Simulation summary

1. ordered Ba0.75Ca0.25 (space group Fm-3m): DFT (PBEsol) cell volume per atom 53.0 Å3/atom
2. InGa2P3 (space group I-4m2), -1.2% equibiaxial strain in (001): PET-OMat-S (machine-learned potential) cell volume per atom 22.3 Å3/atom
3. ordered InCl0.4Br0.6 (space group C2/m): optB88-vdW cell volume per atom 35.2 Å3/atom
4. Sr4Sb3AsH4 (space group Cm): DFT (PBEsol) cell volume per atom 24.1 Å3/atom
5. ordered In0.4Al0.6As0.6P0.4 (space group Imm2), at 4 gigapascals: r2SCAN meta-GGA cell volume per atom 22.8 Å3/atom
6. Zn2LaCu (space group F-43m): DFT (PBEsol) cell volume per atom 18.6 Å3/atom
7. HfWCu (space group P4/nmm): MS-PBEl cell volume per atom 16.0 Å3/atom
8. ordered ZrSi0.25Ge0.75Te0.5Se0.5 (space group Fmm2): SG4 (remark: doubtful: it relaxed to a cell whose proportions differ from the given one's by over 8%) cell volume per atom 19.7 Å3/atom
9. Cr3MnAl2 (space group P4mm): DFT (PBEsol) cell volume per atom 11.9 Å3/atom
10. LiSrBi (space group P4/nmm): r2SCAN meta-GGA cell volume per atom 29.3 Å3/atom
11. CdMg5S5Se (space group P3m1): r2SCAN-L cell volume per atom 23.4 Å3/atom
12. stannite-type Ag2ZnGeS4: HSE06 hybrid DFT cell volume per atom 21.8 Å3/atom
13. MgPt2Ni (space group C2/m): HSE06 hybrid DFT (remark: doubtful) cell volume per atom 14.4 Å3/atom
14. InAl2B2N5 (space group Imm2), -3% uniaxial strain along [001]: DFT (PBEsol) cell volume per atom 9.1 Å3/atom
15. MoNiGe (space group P-6m2): SevenNet-0 (machine-learned potential) cell volume per atom 13.9 Å3/atom
16. Co6N (space group P-31m): r2SCAN meta-GGA cell volume per atom 10.3 Å3/atom